Simulation summary

Formula; Space group; System; Theory; Result
KNbB2O6; Cm; -; HSE06; calculated smallest direct band-gap energy Eg,dir 5.41 eV
Fr2NaInI6; Fm-3m; -; r2SCAN+rVV10; ΔEf -1.25 eV atom⁻¹
Cs2CaCl4; I4/mmm; -; HSE06, on the structure from r2SCAN+rVV10; high-frequency dielectric constant (HSE06) 2.47
Sc3Ti2N5; I4/mmm; -; r2SCAN; "lowest plasma energy Ep over electric-field directions 4.17 eV; solar absorptance of a flat surface 50 %; LSPR quality factor −ε′/ε″ (λ = 633 nm) 0.00; power reflection coefficient at 633 nm 11 %; visible light transmission (VLT) at 10 nm film thickness 70 %; polarised reflectance contrast ΔR at 633 nm 3 points"
Cd9Te8Cl2; C2; -; r2SCAN+rVV10; average volume per atom 34.2 Å³/atom
Cu2TeSe; P4mm; -; PBEsol; average volume per atom 19.7 Å³/atom
YAgO2; R-3m; -; r2SCAN; "electron density-of-states effective mass 0.70 m_e; smallest principal value of the conduction-band effective mass tensor 0.39 m_e; maximum directional electron effective mass 0.98 m_e; splitting between the lowest and next conduction bands at the conduction band minimum 3.33 eV; density of states effective mass of holes mdh 8.97 m_e; smallest principal effective mass of holes 1.34 m_e"
KAgTe; Pnma; temperature: 600; PET-OMAD, anharmonic (SCPH), on a structure that the potential relaxed and DFT didn't; "minimum static SCPH frequency in the supercell at 600 K with a machine-learning interatomic potential 26 cm⁻¹; static ω of the softest cell-doubling phonon (T = 600 K, SCPH, ML potential) 26 cm⁻¹; static-limit frequency of the softest q = 0 optical phonon at 600 K from SCPH with a machine-learned force field 29 cm⁻¹; SCPH anharmonicity score at 600 K computed with a machine-learned interatomic potential 0.50; volume at 600 K from SCPH with a machine-learned potential 29.23 Å³/atom; vibrational free energy at 600 K from SCPH with a machine-learned potential -244.7 meV per atom"